V5Al3 (I-4m2)
functional: PET-OMAD-S (machine-learned potential)
wavenumber of the lowest-lying optical phonon at the Brillouin zone centre (negative if imaginary): 158.3 cm-1

CsIF6 (R-3)
functional: PET-MAD-S 1.6 (machine-learned potential)
wavenumber of the lowest-lying optical phonon at the Brillouin zone centre (negative if imaginary): -25.67 cm-1

Ti5RhPd4 (P4/mmm)
functional: PET-OMat-S (machine-learned potential)
wavenumber of the lowest-lying optical phonon at the Brillouin zone centre (negative if imaginary): 47.41 cm-1

CoNi4Si10 (I4/m)
functional: SevenNet-l3i5 (machine-learned potential)
wavenumber of the lowest-lying optical phonon at the Brillouin zone centre (negative if imaginary): 107.0 cm-1

ordered Sn0.5Ge1.5C (P3m1)
functional: PET-MAD-S 1.6 (machine-learned potential)
wavenumber of the lowest-lying optical phonon at the Brillouin zone centre (negative if imaginary): 82.06 cm-1

MnAlSi (I4mm)
functional: DFT (PBEsol)
wavenumber of the lowest-lying optical phonon at the Brillouin zone centre (negative if imaginary): 304.1 cm-1

AgCuSb (P4/nmm)
functional: DFT (PBEsol)
wavenumber of the lowest-lying optical phonon at the Brillouin zone centre (negative if imaginary): 53.12 cm-1

Cu2Ge3O8 (C2/m)
functional: MACE-MPA-0 (machine-learned potential)
remark: not the ground state
wavenumber of the lowest-lying optical phonon at the Brillouin zone centre (negative if imaginary): 96.80 cm-1

Sr3Rh4Zn2 (C2/m)
functional: PET-OMAD-S (machine-learned potential)
wavenumber of the lowest-lying optical phonon at the Brillouin zone centre (negative if imaginary): 62.25 cm-1

Sc6SeS5 (C2/m)
functional: SevenNet-l3i5 (machine-learned potential)
wavenumber of the lowest-lying optical phonon at the Brillouin zone centre (negative if imaginary): 50.46 cm-1

Rh2Pd7 (P-31m)
functional: DFT (PBEsol)
wavenumber of the lowest-lying optical phonon at the Brillouin zone centre (negative if imaginary): 97.30 cm-1

MnPd2O6 (P-31m)
functional: rVV10
wavenumber of the lowest-lying optical phonon at the Brillouin zone centre (negative if imaginary): 157.1 cm-1

MgHfPt2Bi2 (I-42d)
functional: PET-OMat-S (machine-learned potential)
wavenumber of the lowest-lying optical phonon at the Brillouin zone centre (negative if imaginary): 55.62 cm-1

Zr2NiAsP (P63/mmc)
functional: PET-OMat-S (machine-learned potential)
wavenumber of the lowest-lying optical phonon at the Brillouin zone centre (negative if imaginary): 76.66 cm-1

AuGaTe2 (Ibam)
functional: PET-OMAD-S+D3(BJ) (machine-learned potential)
remark: doubtful: it relaxed to a cell whose proportions differ from the given one's by over 8%
wavenumber of the lowest-lying optical phonon at the Brillouin zone centre (negative if imaginary): 31.93 cm-1

YNi4ZnSn2 (R-3m)
functional: SevenNet-0 (machine-learned potential)
wavenumber of the lowest-lying optical phonon at the Brillouin zone centre (negative if imaginary): 58.40 cm-1

MoRuGe (P-6m2)
functional: DFT (PBEsol)
wavenumber of the lowest-lying optical phonon at the Brillouin zone centre (negative if imaginary): 99.45 cm-1

Mn2Fe3Pd3Ni2 (P4mm)
functional: DFT (PBEsol)
remark: not the ground state
wavenumber of the lowest-lying optical phonon at the Brillouin zone centre (negative if imaginary): 60.35 cm-1

HfNAt (Pmmn)
functional: PET-MAD-S 1.6+D3(BJ) (machine-learned potential)
wavenumber of the lowest-lying optical phonon at the Brillouin zone centre (negative if imaginary): 30.64 cm-1

V5Cr4Zn (P4/mmm)
functional: DFT (PBEsol)
wavenumber of the lowest-lying optical phonon at the Brillouin zone centre (negative if imaginary): 15.88 cm-1

TiSnPtS6 (R3)
functional: SevenNet-0+D3(BJ) (machine-learned potential)
remark: doubtful: it relaxed to a cell whose proportions differ from the given one's by over 8%
wavenumber of the lowest-lying optical phonon at the Brillouin zone centre (negative if imaginary): 57.07 cm-1

SrRhNiSb2 (P4/nmm)
functional: MACE-MPA-0 (machine-learned potential)
wavenumber of the lowest-lying optical phonon at the Brillouin zone centre (negative if imaginary): 55.74 cm-1

MgPt2Si2 (C2/m)
functional: DFT (PBEsol)
wavenumber of the lowest-lying optical phonon at the Brillouin zone centre (negative if imaginary): 99.52 cm-1

MgMnBi2S4Br2 (C2/m)
functional: PET-OMat-S (machine-learned potential)
remark: not the ground state
wavenumber of the lowest-lying optical phonon at the Brillouin zone centre (negative if imaginary): 33.83 cm-1

ZrTi2V2N5 (I4/mmm)
functional: PET-OMat-S (machine-learned potential)
wavenumber of the lowest-lying optical phonon at the Brillouin zone centre (negative if imaginary): 110.4 cm-1

TiTa2Ge6 (C222)
functional: DFT (PBEsol)
wavenumber of the lowest-lying optical phonon at the Brillouin zone centre (negative if imaginary): 84.53 cm-1

Rb2NbBr2I4 (C2/m)
functional: DFT (PBEsol)
wavenumber of the lowest-lying optical phonon at the Brillouin zone centre (negative if imaginary): 23.00 cm-1

SrInBF6 (P1)
functional: rVV10
wavenumber of the lowest-lying optical phonon at the Brillouin zone centre (negative if imaginary): 34.21 cm-1

Ca4Sb2N (I4/mmm)
functional: PET-OMAD-S (machine-learned potential)
wavenumber of the lowest-lying optical phonon at the Brillouin zone centre (negative if imaginary): 75.79 cm-1

FeNi2 (P-62m)
functional: DFT (PBEsol)
wavenumber of the lowest-lying optical phonon at the Brillouin zone centre (negative if imaginary): 42.81 cm-1

MgHf4N5 (I4/m)
functional: DFT (PBEsol)
wavenumber of the lowest-lying optical phonon at the Brillouin zone centre (negative if imaginary): 136.2 cm-1

CsCaInBr6 (P312)
functional: DFT (PBEsol)
wavenumber of the lowest-lying optical phonon at the Brillouin zone centre (negative if imaginary): 21.05 cm-1